Calculations on SrTeO3 (#11) with GGA-PBEsol yield an average nearest-neighbor distance ⟨d_NN⟩ of 2.035 Å, a cell length a of 4.228 Å, a lattice constant b of 5.784 Å, a lattice angle β of the conventional cell of 105.4 degrees and an avg. distance from Sr to its 7 NNs of 2.649 Å.
Calculations on As substituting for Te (next to 3 Hg and 1 Zn) in Cd2HgZnTe4 (P3m1) (1 in 16) with r²SCAN yield a ΔE_sub of 1.00 eV.